Computed values

Compound & Symmetry & Case & Method & Remark & Result \\
\hline
Co(CO)₃(NO)* → Co(CO)₂(NO)* + CO* on CH₃CH(CH₂)CH₃-precovered (2.2 nm⁻²) Al/Co-terminated CoAl(110) & - & supercell area of 0.91 nm² & optB88-vdW//rev-vdW-DF2 & the same calculation in rev-vdW-DF2 missed its lab check on clean surfaces' barriers; any barrier to entering the layer is left out; the saddle is mainly another motion than the bond's breaking & ETS − E(gas-phase reactant) -2.96 eV \\
Zn at the Σ7 (321)[-111] symmetric tilt grain boundary in fcc Ir & - & one solute atom per 0.83 nm² & r²SCAN & not checked against measurements & surface segregation energy from a substitutional site in bulk Ir, solute at its most stable site on either fracture surface (negative if bound) -1.51 eV \\
2H-MoTe₂ (P63/mmc) substitutionally doped with nitrogen to 2.6×10²⁰ cm⁻³ (1% of the tellurium sites) & - & layered bulk, neutral dopants in a periodic supercell, undoped r2SCAN+rVV10 lattice parameters, without SOC & TASK on r²SCAN+rVV10 geometries & not checked against measurements; its carriers are neither clearly free nor bound; the valence band edge is ill-defined & calculated average minority-spin in-gap impurity band energy relative to the VBM 0.33 eV; calculated bottom of the in-gap minority-spin impurity band, measured from the valence band maximum 0.31 eV; calculated energy from the top of the valence band to the top of the minority-spin impurity band within the bandgap 0.34 eV; filling fraction of the minority-spin dopant-induced band in the bandgap 3 %; N character of the minority-spin in-gap impurity band 9 %; proportion of the impurity-induced minority-spin gap states on the nitrogen atom's nearest neighbours 13 % \\
zinc-blende gallium(III) arsenide & - & Ir-for-Ga substitution (Ir_Ga), total spin moment of 0 μB in the +2 charge state and 1 μB in the +1 charge state & r²SCAN & such values missed their lab check & E(q = +2, Req of q = +1) − E(q = +2, Req of q = +2) 0.12 eV; Huang–Rhys factor S for relaxation in charge state +2 from the geometry of charge state +1 8.6; ħω_eff, charge state q = +2, along the +2/+1 configuration coordinate 13 meV; E(q = +1, Req of q = +2) − E(q = +1, Req of q = +1) 0.13 eV; Huang–Rhys factor S for relaxation in charge state +1 from the geometry of charge state +2 8.8; ħω_eff, charge state q = +1, along the +2/+1 configuration coordinate 14 meV \\
amorphous 3:2:1 indium-gallium-zinc oxide & - & In atom (bonded to 5 O and 1 H; to 5 O without the defect; 1.88 Å from the defect) at an O vacancy with one H 2.3 Å away (charge -1; as H on metal; the missing O was bonded to 2 In and 2 Ga; the metals nearest to the vacant site are In at 1.8 Å, Ga at 2.2 Å, In at 2.4 Å, Ga at 2.4 Å and In at 2.8 Å) & r²SCAN & such values missed their lab check, which had only other elements; a learned potential made the glass; metals trap two of the electrons, and in HSE06 such forms are almost never as stable as charge +1 & ¹¹⁵In NQCC (C_Q) 196 MHz; quadrupolar asymmetry parameter ηQ 0.49 \\
near-interface H interstitial at Al₂O₃ on Al₀.₂₅Ga₀.₇₅N(0001) & - & a-Al₂O₃/Al₀.₂₅Ga₀.₇₅N(0001) (Ga face) interface 1, 4.8 Å into the a-Al₂O₃, 1 O bonded at q = +1, 1 Al bonded at q = -1 & HSE06 & one site in one model; the H stays a proton, with its electrons on the stack's own atoms; this method missed its lab check & effective U for charge state 0 -2.79 eV \\
zinc-blende Si₀.₅Ge₀.₅ & - & O–O defect pair (Oᵢ–Oᵢ), an ordered alloy, charge 0, Cs symmetry, atom: the other of the defect's two O, with 1 Si and 1 Ge as neighbours & r²SCAN & - & ∠Si–O–Ge 122 deg \\
Ge–Si oxidation reaction between HO₂⁻ and the Ge(SiH₃)F₂–SiH₃ molecular cluster model of SiGe in aqueous solution & - & 3 additional explicit water molecules, 1 M etchant, stepwise oxidation & PBE0-D3(BJ)/SMD//B3LYP-D4 & this method missed its lab check & G_rel of the reactant complex (RC) at 25 °C, with the infinitely separated reactants set to zero 15.6 kJ/mol; relative Gibbs energy of intermediate 1 (adduct, 25 °C, separated reactants = 0) 10.8 kJ/mol; Gibbs energy of the second transition state relative to the separated reactants (Si-O forms and Ge-O breaks, 25 °C) 19.7 kJ/mol; relative Gibbs free energy of intermediate 2 vs. separated reactants, target bond still intact, at 25 °C 1.9 kJ/mol; Gibbs free energy of INT3 relative to separated reactants (bond broken, nothing in its place, 25 °C) -36.7 kJ/mol; Gibbs energy of the fourth transition state relative to the separated reactants (Ge-O forms and O-O breaks, 25 °C) -2.1 kJ/mol \\
the transition state of the gas-phase oxidative addition Ru(C2H5)Cp(CO) + PH3 → RuH(C2H5)(PH2)Cp(CO) & - & singlet path & ωB97X-D3(BJ) & - & r_P–H (breaking bond) 1.43 Å; breaking-bond P-H MBO 0.84; bond-forming Ru···P distance 2.47 Å; Mayer bond order of the forming Ru-P bond 0.55; bond-forming Ru···H distance 2.18 Å; Mayer bond order of the forming Ru-H bond 0.12 \\
carbon & #227 & H–Be defect pair (Hᵢ–Be_C), charge-state-specific ground-state geometry & r²SCAN & - & relaxation volume for q = -1, EF at the VBM 5.9 Å³; relaxation volume for q = -1, EF at the CBM 5.1 Å³; biaxial strain coefficient of the defect formation energy ((001) plane, tensile positive), lowest value over all orientations, charge state -1, Fermi energy at the valence-band edge -319 meV/%; (dE_f/dε_∥)_max over orientations, (001) biaxial strain, tension positive, q = -1, EF = E_VBM -257 meV/%; strain sensitivity of the defect formation energy under [110] uniaxial tensile stress, signed minimum over orientations (q = -1, Fermi level at VBM) -172 meV/%; maximum strain derivative of the defect formation energy over orientations, uniaxial tension along [110], charge state -1, Fermi level at the VBM -95 meV/% \\
cleavage of cyclo[C(CH₃)CH₂CH₂CH₂CH₂]* to cyclo[C(CH₃)CH₂CH₂CH₂CH]* + H* on HfSi(210), Si termination, with axis lengths b < c < a & - & - & harmonic transition-state theory on rev-vdW-DF2 & this method missed its lab check on barriers & log10(kf/s⁻¹) at 200 °C 10.0; log10(kf/s⁻¹) at 300 °C 10.6; log10(kf/s⁻¹) at 400 °C 11.1; log10 of the backward rate constant in site⁻¹ s⁻¹ at 300 °C and unit coverages 8.4 \\
Sn–O bond cleavage in Sn(OH)₃-OSn(OH)₃ (a cluster model of SnO₂) by H₂O₂ in aqueous solution with the reagent's O–O bond left intact & - & 3 additional explicit water molecules, 1 M etchant, pathway in which the metal first binds the incoming group & ωB97M-V/C-PCM//B3LYP-D4 & this method missed its lab check; the change with temperature is unreliable; the metal has fewer neighbors than in many solids, so may react far more easily than its film; the metal may hold too few waters; ωB97M-V's barriers on metals are below measured ones; forms with a further bridge, which can be much lower, were left out & common logarithm of the transition-state theory (TST) rate per bond per second in 1 molar etchant at 80 °C 6.9 \\
amorphous 4:1:1 indium-gallium-zinc oxide & - & O atom (bonded to 2 In, 1 Ga and 1 Zn; 2.91 Å from the defect) at interstitial H (charge -1; as a hydroxyl; nearest metals In at 2.6 Å, In at 2.7 Å, In at 2.7 Å, In at 2.7 Å and In at 2.7 Å) & r²SCAN & such values missed their lab check; a learned potential made the glass; the structure isn't a minimum in HSE06; it may ionize in a larger cell; metals trap two of the electrons, and in HSE06 such forms are almost never as stable as charge +1 & C_Q(¹⁷O) -2.58 MHz; quadrupolar asymmetry parameter ηQ 0.71 \\
CuAl & C2/m & randomly placed F atoms on Cu sites, 6.0 per 100 lattice sites, or 12% of the Cu sites & PBEsol & many defects may have changed form on relaxing & typical nearest-neighbour F–F separation 3.51 Å; typical dNN(F→Cu) 2.91 Å; typical dNN(F→Al) 1.84 Å; typical nearest-neighbour Cu–Cu separation 2.53 Å; typical dNN(Cu→Al) 2.46 Å; typical nearest-neighbour Al–Al separation 2.80 Å \\
interstitial Cl in the subsurface of Si-terminated NbSi₂(101̄2) & - & 1.0 chlorine atoms per nm², in the most stable of the sites lying up to 2.15 Å under the surface & RPBE on rescaled rev-vdW-DF2 geometries & the same calculation in rev-vdW-DF2 missed its lab check on pure metals; a host atom moved far off its site; metastable, as a structure with a displaced host atom lies over 1 eV lower & ΔE_abs(Cl) vs. HCl(g) − ½ H₂(g) (< 0 exothermic) 5.80 eV \\
A-lanthanum(III) oxide & - & H–Hf defect pair (Hᵢ–Hf_La), charge-state-specific ground-state geometry & HSE06 & not checked against measurements & ΔE^f (q = 0, hydrostatic, ΔV/V0 = -1.5%) 15 meV; ΔE^f (q = 0, hydrostatic, ΔV/V0 = +1.5%) -37 meV; formation enthalpy change of the defect in charge state 0 with -2% equibiaxial strain in the (001) plane -218 meV; formation enthalpy change of the defect in charge state 0 with +2% equibiaxial strain in the (001) plane 113 meV; strain-induced shift in formation energy for the lowest-energy defect orientation, uniaxial stress along [100], -1% strain, q = 0 -39 meV; strain-induced shift in formation energy for the lowest-energy defect orientation, uniaxial stress along [100], +1% strain, q = 0 -22 meV \\
oxygen vacancy (V_O) with adjacent aluminum-for-hafnium substitution (2 Al for 2 Hf) near the interface of amorphous InGaZnO₄ with amorphous HfO₂ & - & 5.7 Å into the a-HfO₂ from interface 1 & TASK & one site in one model; the glass itself may hold the carrier; the defect moves or rebonds away from this site; includes a wider rearrangement of the stack; the same calculation in HSE06 missed its lab check & ε(+2/0) − E_VBM, a-InGaZnO₄ 0.50 eV \\
wurtzite ZnO(0001) with a bridging hydroxyl coverage of 5.6 OH/nm² & - & reaction O-Sn(iPr)(NMe2)2* + H2O → O-Sn(iPr)(NMe2)(OH)* + HNMe2 (co-reactant's ligand exchange; following O-H* + Sn(iPr)(NMe2)3 → O-Sn(iPr)(NMe2)2* + HNMe2; the grafted Sn is bonded to one O and one OH of the surface), 1.08 nm² supercell & rev-vdW-DF2//r²SCAN+rVV10 & not checked against measurements; the polar slab has an unscreened field & E_ads of the unreacted molecule (negative = bound) -1.05 eV; net reaction energy including product desorption, from separated reactants to separated products -0.14 eV; reaction energy from separated reactants to separated products, best site found -1.08 eV; ΔE_rxn from the separated reactants to the adsorbed products, prior to desorption -0.94 eV; E_des of the gaseous product 0.80 eV \\
a C dangling bond (backed by three Si) near the interface of SiO2 on the polar faces of 4H-SiC & - & 0.8 Å into the 4H-SiC from interface 2, the C face, (000-1), of 4H-SiC against SiO2, total charge +1, reaction: among the atoms of C-H + H in a bond of the channel, a step that breaks C-H and Si-H and forms C-H and C-Si & r²SCAN & one path at one site in one model; a more direct path may be much lower; the same calculation in HSE06 missed its lab check & Ea (forward) 0.85 eV \\
adsorbed CH₃CH₂I on Rh(111) bearing 1.3 preadsorbed 1,1,1,5,5,5-hexafluoroacetylacetonate (hfac) groups per nm² & - & 1.57 nm² cell, hfac: hexafluoroacetylacetonate & RPBE//rev-vdW-DF2 & the same calculation in rev-vdW-DF2 missed its lab check on clean surfaces & binding energy to the surface (negative if bound) -0.39 eV \\
5-atom Re cluster on bare Ta-terminated θ-TaN(0001) & - & lowest-energy flat-lying configuration & PBEsol & - & minimum intra-cluster Re-Re bond length 2.44 Å; shortest interatomic distance to Ta in the surface 2.49 Å; cluster net charge from Bader analysis -2.66 e; μ_spin(cluster), Hirshfeld 0.0 μ_B; cluster/support interaction energy with the isolated cluster kept at its adsorbed geometry (positive for attraction) 23.04 eV \\
amorphous Ta₂O₅ surface with OH at an areal density of 4.7 nm⁻² & - & C atom (in C6H19N3OTa; bonded to 3 H and N; one of 6 alike) of the adsorbed product of the step O-Ta(NMe2)4* + H2O → O-Ta(NMe2)3(OH)* + HNMe2 (earlier: Ta(NMe2)5 binds at O-H and loses NMe2 as HNMe2), adsorption density 0.79 nm⁻² & PBEsol ΔSCF on r²SCAN+rVV10 geometries & not checked against measurements; one small patch, and a learned potential made the glass; the surface is metastable, as it has a lower form; the product may have lower forms & C 1s core-level shift referenced to C with 3 H neighbours and one N neighbour in Ta(NMe2)5 vapour -0.42 eV \\
single adatom of Cu on Co(0001) with one quarter of its top-layer sites taken by Sb & - & - & transition-state theory on r²SCAN+rVV10 with RPBE's prefactor & not checked against measurements; the added element's arrangement is assumed; the prefactor is assumed, and may be tenfold off & atomic exchange rate per path, adatom with surface atom, at 25 °C 0.00013 s⁻¹; atomic exchange rate per path, adatom with surface atom, at 100 °C 0.23 s⁻¹; atomic exchange rate per path, adatom with surface atom, at 250 °C 1100 s⁻¹; atomic exchange rate per path, adatom with surface atom, at 400 °C 120000 s⁻¹ \\
MoBr₂(a) + H(a) → MoBr(a) + HBr(a) on Mo₅Si₃(110) (Si-terminated) & - & - & harmonic transition-state theory on rev-vdW-DF2 & this method missed its lab check on barriers; no saddle, and the path may rise further & log₁₀(k1/s⁻¹), forward step, per site with θ = 1 for each adsorbed reactant, T = 200 °C -11.8; log₁₀(k1/s⁻¹), forward step, per site with θ = 1 for each adsorbed reactant, T = 300 °C -7.2; log₁₀(k1/s⁻¹), forward step, per site with θ = 1 for each adsorbed reactant, T = 400 °C -3.8; log10 of the backward rate constant in site⁻¹ s⁻¹ at 300 °C and unit coverages 13.1 \\
a-Si₃N₄ with 4.3 NH₂/nm² and 4.3 NH/nm² & - & etch step (*N)Si(OH)3 + H2O(g) → *NH + Si(OH)4(g) (H2O breaking the last Si-N back bond, with a neighbouring group of the surface as the proton's relay; once the site has reacted with 2 H2O), four-coordinate Si site, Si-O = 1.63/1.64/1.64 Å and Si-N = 1.71 Å in the initial state, 1.71 Å bond dissociates, 1.16 nm² periodic cell & r²SCAN+rVV10 & not checked against measurements; its edge-sharing tetrahedra may be unusually reactive; one patch of a glass that a learned potential made; one site of one small amorphous model; the surface is metastable, as it has a lower form & reaction energy ΔEr (free reactants → free products) 0.73 eV; ΔE (separated reactants → adsorbed products) -0.45 eV \\
silicon carbodiimide nitride & #41 & Ag-for-Si substitution (Ag_Si) & r²SCAN with HSE06 band edges & such peaks were too low in GaN & PL peak position for radiative electron capture by the -1 charge state 2.84 eV \\
one Pb atom on free-standing monolayer 1H-MoS2 with Re in place of one Mo & - & - & r²SCAN+rVV10 & not checked against measurements; assumes that the spin changes freely & cross-layer diffusion barrier starting at the landing site 6.30 eV \\
gaseous MoFCl & - & name: chlorofluoromolybdenum & G0W0@ωB97X-D3(BJ)//ωB97X-D3(BJ) & not checked against measurements & binding energy of occupied level 1 counted down from the HOMO, degenerate levels counted once 8.9 eV; binding energy of occupied level 2 counted down from the HOMO, degenerate levels counted once 9.1 eV; binding energy of occupied level 3 counted down from the HOMO, degenerate levels counted once 10.0 eV; binding energy of occupied level 4 counted down from the HOMO, degenerate levels counted once 11.8 eV; binding energy of occupied level 5 counted down from the HOMO, degenerate levels counted once 12.1 eV; binding energy of occupied level 6 counted down from the HOMO, degenerate levels counted once 12.5 eV \\
amorphous Ga-Zn mixed oxide with a molar Ga-to-Zn ratio of 5:1 & - & O atom (bonded to 2 Ga and 1 Zn; 3.50 Å from the defect) at an O vacancy holding two H (charge +2; as one H on metal and a hydroxyl; the missing O was bonded to 3 Ga; nearest metals Ga at 1.6 Å, Ga at 2.6 Å, Ga at 3.0 Å, Ga at 3.3 Å and Ga at 3.3 Å) & HSE06 on r²SCAN geometries & such values missed their lab check; a learned potential made the glass & C_Q(¹⁷O) 4.16 MHz \\
TiN(111), with a full layer of NH in the places of the next N & - & one impact of a neutral 25 eV Ar atom, 0° incidence, line of flight 1.44 Å from a H atom sitting 1.0 Å above the top and 1.54 Å from another H atom sitting 1.0 Å above the top, T_slab = 0 K, depths below the topmost host atom (negative above) & r²SCAN molecular dynamics & one trajectory, not a mean & projectile depth after 65.3 fs -0.42 Å; projectile depth after 107.3 fs -1.66 Å; projectile depth after 123.8 fs -2.30 Å; projectile depth after 138.8 fs -2.91 Å; projectile depth after 168.3 fs -4.15 Å \\
2H-aluminium nitride & - & Y–Hf defect pair (Y_Al–Hf_Al), charge-state-specific ground-state geometry & DD-r²SCAN & not checked against measurements & relaxation volume for q = -1, EF at the VBM 22.9 Å³; relaxation volume for q = -1, EF at the CBM 15.9 Å³; strain derivative of the defect formation energy, dE_f/dε, for biaxial tension in the (001) plane, q = -1, EF at the VBM -710 meV/%; strain sensitivity of the defect formation energy under [100] uniaxial tensile stress, signed minimum over orientations (q = -1, Fermi level at VBM) -258 meV/%; maximum strain derivative of the defect formation energy over orientations, uniaxial tension along [100], charge state -1, Fermi level at the VBM -250 meV/% \\
amorphous Al2O3 with 7.2 OH per nm² & - & N atom (in C12H33N4Zr; bonded to H, 2 C and Zr; donating an H bond to O) of reacted Zr(NEtMe)4 (turned into C12H33N4Zr (with H from the slab, on O)), coverage 0.45 per nm² & r²SCAN ΔSCF on r²SCAN+rVV10 geometries & its lab check passed, but had no case like this; one small patch, and a learned potential made the glass; the surface is metastable, as it has a lower form; other products may be lower & binding energy Eb of the nitrogen 1s level with respect to the vacuum level of the surface without adsorbates (calibrated to one measured line) 404.64 eV \\